DFT results

When a two-dimensional (2D) nanosheet of CoBr2 (2L, parallel orientation, Br eclipsing Br) is calculated with vdW-DF2, the E_vac − E_VBM is 6.36 eV.

When a two-dimensional (2D) nanosheet of CdF2 (double layer, interlayer rotation 180°, F at the Cd top site) is calculated with HSEsol (remark: doubtful), the E_vac − E_VBM is 10.09 eV.

When a two-dimensional (2D) nanosheet of SnSSe (2L, parallel orientation, S eclipsing S) is calculated with r2SCAN+D3(BJ) (remark: doubtful), the E_vac − E_VBM is 6.17 eV.

We ran rev-vdW-DF2 on a two-dimensional (2D) nanosheet of Bi2SeTe2 (remark: doubtful) and found that its E_vac − E_VBM is 6.06 eV.

We ran DFT (LDA) on a two-dimensional (2D) nanosheet of Al2TeSe (double layer, interlayer rotation 180°, Se at the Te top site) (remark: doubtful) and found that its E_vac − E_VBM is 5.07 eV.

When a two-dimensional (2D) nanosheet of SiSSe (double layer, interlayer rotation 180°, Se at the Si top site) is calculated with LDA+SOC (remark: doubtful), the E_vac − E_VBM is 5.99 eV.

We ran DFT-PBEsol on a two-dimensional (2D) nanosheet of GeBi2SeTe3 (remark: doubtful) and found that its E_vac − E_VBM is 4.60 eV.

When a two-dimensional (2D) nanosheet of MoSe2 (double layer, interlayer rotation 180°, Se at the Mo top site) is calculated with rev-vdW-DF2, the E_vac − E_VBM is 5.36 eV.

When a two-dimensional (2D) nanosheet of PbSe is calculated with DFT-r2SCAN (remark: doubtful), the E_vac − E_VBM is 6.74 eV.

When a two-dimensional (2D) nanosheet of BiSbSe3 (bilayer, 180° twist, Se on top of Se) is calculated with PBE+D3(BJ) (remark: doubtful), the E_vac − E_VBM is 5.51 eV.

We ran DFT (LDA) on a two-dimensional (2D) nanosheet of GaInS2 (bilayer, 0° twist, S over deeper-lying S) (remark: doubtful) and found that its E_vac − E_VBM is 5.77 eV.

We ran PBE+D3(BJ) on a two-dimensional (2D) nanosheet of PtSSe (2L, parallel orientation, Se eclipsing Se) (remark: doubtful) and found that its E_vac − E_VBM is 5.70 eV.